DFT results

crystal	symmetry	system	theory	remark	result
Lu₃TaO₇	C222₁	-	HSE06	-	computed smallest direct gap 5.145 eV
Ga₄N₃P	Pm	constrained to the Al₄N₃P lattice	HSE06	-	computed smallest direct gap 0.675 eV
B19 TiPt	-	uniaxial [001] strain of +4.5%, laterally clamped	r2SCAN	-	density of states within about 0.2 eV of the Fermi level 0.879 states/eV per atom; mean Fermi velocity 3.687 10⁵ m/s; energy relative to the unstrained cell 29.84 meV/atom; uniaxial stress, positive in tension 12.66 GPa
Ba₂Mg₂Te₃Se	Pm	-	SevenNet-l3i5 (machine-learned potential)	-	transverse speed of sound in a polycrystal 1.627 km/s; elastic Debye temperature 169.7 K
Mg₂Mn₅STe₆	R3m	-	r2SCAN	not the ground state	lowest optical phonon at the zone centre (negative if imaginary) 19.08 cm⁻¹
SrNa2SiTe4	I-42m	-	r2SCAN	-	lowest optical phonon at the zone centre (negative if imaginary) 24.23 cm⁻¹
MgIn₂GeN₄	I4̄2m	under biaxial strain of -0.5% in the (100) plane	r2SCAN	-	volume 13.5 Å³/atom
ZrSnS₂Te₂	P3m1	+0.75% [112̄0] uniaxial strain	HSE06+D3(BJ)	-	volume 25.3 Å³/atom
LaCuAs2	R-3m	-	LDA	-	density of states within about 0.2 eV of the Fermi level 0.507 states/eV per atom
2H-WTe₂	P6₃/mmc	-	LDA (VWN)	-	computed smallest direct gap 0.964 eV
NbRu2RhAl2	P4mm	-	r2SCAN	-	volume 14.2 Å³/atom
Hf₃TaCN₃	P3m1	-	PBEsol	-	volume 11.3 Å³/atom